First-principles data

Al0.67Sc0.33N in the NaCl (B1) structure containing 2.08% magnesium and 2.08% titanium on the metal sites (unstressed, disorder represented by a single Al30Sc16TiMgN48 quasirandom cell) was studied in r²SCAN (remark: not checked against measurements), where its lattice constant a equals 4.228 Å.

the surface reaction SiH2CH2CHCH2* → SiHCH2CHCH2* + H* on the Si-terminated IrSi(011) surface (axes b < a < c) was studied in r²SCAN+rVV10//rev-vdW-DF2 (remark: the same calculation in rev-vdW-DF2 missed its lab check), where its activation barrier from the adsorbed reactant equals 0.33 eV.

Within r²SCAN, a Ga atom (bonded to 4 O; 3.55 Å from the defect) at an O vacancy holding one H (charge +1; as H on metal; the missing O was bonded to 2 In, 1 Ga and 1 Zn; nearest metals In at 2.0 Å, Zn at 2.1 Å, Ga at 2.2 Å, In at 2.8 Å and Zn at 3.2 Å) in amorphous InGaZnO4 (a-InGaZnO4) (remark: not checked against measurements; a learned potential made the glass; without the cell's charged background, about 0.2 eV higher per unit of positive charge; with the core hole its sign may differ) is found to have an initial-state Ga 1s binding-energy shift (relative to its element's mean in the defect-free film) of -0.02 eV and an initial-state Ga 1s binding-energy shift (relative to the same atom without the defect) of 0.07 eV.

CH3C(CH)(CH3)NH2(ads) → CH3C(C)(CH3)NH2(ads) + H(ads) on the Ru(0001) surface was studied in optB88-vdW//rev-vdW-DF2 (remark: not checked against measurements), where its reaction energy (each species adsorbed separately) equals -0.51 eV.

β-Ga2O3 (C2/m) with Si on 1.67% of the Ga sites (6.3×10²⁰ cm⁻³) (periodic array of neutral dopants, site beside 4 O, at the undoped r2SCAN lattice, no spin-orbit coupling) was studied in r²SCAN (remark: not checked against measurements), where its Fermi level above the conduction band edge equals 0.833 eV.

the reaction CO* → C* + O* on Rh(111) precovered with 4.0 CHC per nm² (in-plane cell area 1.01 nm²) was studied in optB88-vdW//rev-vdW-DF2 (remark: the same calculation in rev-vdW-DF2 missed its lab check on clean surfaces' barriers; the barrier may be too high, as the path starts above the reactants' lowest state; the surface itself rearranges; the layer rearranges into a higher form than its reference, and a lower one may exist), where its energy of the transition state relative to the gas-phase reactant equals 1.39 eV and its energy of the transition state less that on the clean surface, both relative to the gas equals 0.55 eV.

Within harmonic transition-state theory on r²SCAN+rVV10//rev-vdW-DF2, cleavage of iodine from surface-bound AlH(CH3)2I, with AlH(CH3)2 and I both staying adsorbed, on Al3Ti(110) terminated by aluminum (remark: the same calculation in rev-vdW-DF2 missed its lab check on barriers; the path may not begin at the reactant's pose) is found to have a log10 of the backward rate constant in s⁻¹ (300 °C, per site at unit coverages) of 10.9.

Within LDA on r²SCAN+rVV10 geometries, a cubic-derived (Fm-3m) HfO2 (111) film with 5 layers of metal ions and vacuum on both sides (at +3% biaxial strain, bare, held to its symmetry) (remark: not checked against measurements; keeps its phase only while its symmetry is held) is found to have a surface energy (mean of both faces, relative to the equally strained crystal) of 1.55 J/m2, an energy relative to the bulk monoclinic (P21/c) phase without strain of 701.1 meV per cation and a magnitude of the difference between its faces' vacuum levels of 0.00 eV.

Within RPBE on rescaled r²SCAN geometries (VASP), As substituting for Au at an intrinsic stacking fault (ISF) on (111) in Au (Fm-3m) (relative to the bulk site) (remark: not checked against measurements) is found to have a site energy (1.2 Å from the fault's middle, in hexagonal stacking) of -0.057 eV and a site energy (3.6 Å from the fault's middle, in cubic stacking) of -0.030 eV.

Within GGA-PBEsol, the band of the O-H stretch of hydrogen-bonded OH bonded to Si (one mode per cell) at the reacting site after the step Hf-O-H* + ZrCl4 → Hf-O-ZrCl3* + HCl (earlier: HfCl4 binds at O-H and loses Cl as HCl, then H2O replaces the grafted group's Cl with OH, releasing HCl (three times)) on α-cristobalite SiO2(101) with 4.9 single silanols per nm² (1.6 nm² cell) (remark: such values missed their lab check in r2SCAN+rVV10; the product may have lower forms) is found to have a harmonic wavenumber of 3299 cm-1.

N in an interstitial position (N(i)) in monoclinic Ga2O3 (charge +2, C1 symmetry, local vibrational mode: the 2nd highest of 2) was studied in RPBE at r²SCAN's lattice (remark: its lab check passed, but had no case like this), where its harmonic wavenumber equals 852 cm-1.

A surface W atom (bonded to 10 W, and to Si of the adsorbate; 0.1 Å above the adsorbate-free surface's top heavy atom) beside reacted SiH2I2 (split into SiH2 (on W) and 2 × I (on W)) on W(110) (clean surface) (θ = 0.88 nm⁻²) was studied in r²SCAN+rVV10 (remark: other products may be lower), where its shortest bond length W-W equals 2.72 Å, its longest bond length W-W equals 3.19 Å and its bond length W-Si (to the adsorbate) equals 2.67 Å.

substitutional Mo on the W site in amorphous WN (unweighted average over sites) was studied in r²SCAN (remark: not checked against measurements; a learned potential made the glass; sites were chosen for an easy hop of the host's atom), where its binding energy to a neighbouring W vacancy (positive if they attract) equals -0.17 eV, its barrier to hop into a neighbouring W vacancy equals 1.08 eV and its activation energy of the vacancy hop relative to W's own (barrier difference less binding) equals 0.04 eV.

charge-compensated La/Ti co-doped polar orthorhombic ZrO2 (Pca2_1) with La on 6.25% and Ti on 3.12% of cation sites and vacancies on 1.56% of O sites (fully relaxed, one Zr29La2TiO63 special quasirandom structure (SQS), single-domain, x_1 along the long axis and x_3 along P, with P referenced to fluorite) was studied in r²SCAN (remark: not checked against measurements), where its elastic constant C11 equals 273 GPa, its elastic constant C22 equals 345 GPa, its elastic constant C33 equals 344 GPa, its elastic constant C23 equals 110 GPa, its elastic constant C13 equals 79 GPa and its elastic constant C12 equals 102 GPa.

the N_O defect in a-In-Zn-O (In/Zn = 1/5) (4-fold O site, pre-defect Zn–O distances 1.93/1.99/2.04/2.07 Å) was studied in HSE (remark: a learned potential made the glass; not checked against measurements, and a related check on crystals missed; a single hole may be bound too weakly; one site in one model), where its transition level below conduction band (+1/0) equals 0.04 eV, its transition level below conduction band (0/-1) equals 0.47 eV, its transition level above valence band (+1/0) equals 1.92 eV and its transition level above valence band (0/-1) equals 1.49 eV.

Within HSEsol, Fe in an interstitial position (Fe(i)) in GaN (ground-state configuration in each charge state) (remark: not checked against measurements) is found to have a lowest principal value of the elastic dipole (positive if it expands the crystal) (charge +3, Fermi level at the valence band top) of 11.8 eV, a middle principal value of the elastic dipole (positive if it expands the crystal) (charge +3, Fermi level at the valence band top) of 22.1 eV and a highest principal value of the elastic dipole (positive if it expands the crystal) (charge +3, Fermi level at the valence band top) of 22.1 eV.

A Zr atom (bonded to 4 N, and to O of the surface) of intact adsorbed Zr(NEtMe)4 on hydroxyl-covered (0001) face of alpha-Al2O3 bearing 15.3 bridged OH groups per square nanometre (θ = 0.73 nm⁻²) was studied in PBEsol ΔSCF on r²SCAN+rVV10 geometries (remark: not checked against measurements; less sure for a transition metal in a compound), where its core-level Zr 3d5/2 binding-energy shift (relative to Zr bonded to 4 N in gaseous Zr(NEtMe)4) equals -0.38 eV.

the gas-phase reaction TaCl3Br2⁻ → TaCl2Br2⁻ + Cl was studied in ωB97M-V//ωB97X-D3(BJ) (remark: not checked against measurements), where its dissociation energy at 0 K equals 4.24 eV.

Mo2IrB2 (Pnnm) (r²SCAN meta-GGA geometry, axes labelled b, a, c from longest to shortest) was studied in GGA-PBEsol, where its ballistic conductance per area (across the (001) plane) equals 0.461 ×10¹⁵ S/m², its ballistic conductance per area (across the (100) plane) equals 0.427 ×10¹⁵ S/m², its ballistic conductance per area (across the (010) plane) equals 0.591 ×10¹⁵ S/m², its ballistic conductance per area (across the (110) plane) equals 0.524 ×10¹⁵ S/m², its ballistic conductance per area (across the (101) plane) equals 0.453 ×10¹⁵ S/m² and its ballistic conductance per area (across the (011) plane) equals 0.484 ×10¹⁵ S/m².

charge-compensated La/Ga co-doped polar orthorhombic Hf0.5Zr0.5O2 (Pca2_1) with La on 6.25% and Ga on 6.25% of cation sites and vacancies on 3.12% of O sites (stress-free cell, one SQS of composition Hf14Zr14La2Ga2O62, uniform +P to -P reversal, polar ↔ spacer layers) was studied in r²SCAN+rVV10 (remark: not checked against measurements), where its switching barrier equals 27.5 meV per formula unit, its energy of the reversed state relative to the start, with the dopants left in place equals 6.7 meV per formula unit and its spontaneous polarization (half the charge switched along c) equals 43.6 μC/cm².

Within CCSD(T)//PBE0-D3(BJ), the gas-phase reaction SeMe(OMe) → SeMe + OMe (remark: not checked against measurements) is found to have a bond dissociation enthalpy at 298 K of 223.1 kJ/mol.

Within HSE06 on r²SCAN geometries, an O atom (bonded to 4 Zn; 2.94 Å from the defect) at an O vacancy holding one H (charge +1; as H on metal; the missing O was bonded to 4 Zn; nearest metals Zn at 1.7 Å, Zn at 2.1 Å, Zn at 2.8 Å, Zn at 3.2 Å and Zn at 3.6 Å) in amorphous Ga-Zn oxide (Ga:Zn = 1:5) (remark: such values missed their lab check; a learned potential made the glass; includes a lasting rearrangement of the glass) is found to have a quadrupole coupling C_Q of ¹⁷O of -2.14 MHz.

Within r²SCAN+rVV10, tetragonal P42/nmc ZrO2 with Si substituting 6.25% of the cations (on a (001) polar-phase template at -2% epitaxial strain, in its own energetically favored orientation, one Zr30Si2O64 quasirandom configuration) (remark: not checked against measurements) is found to have a mean optical permittivity of 4.98.

SnS-type monolayer SnS (biaxially strained by -1%, initialized in a polar state and then relaxed) was studied in r²SCAN (remark: not checked against measurements), where its valence band maximum relative to the vacuum above equals -4.958 eV and its conduction band minimum relative to the vacuum above equals -3.116 eV.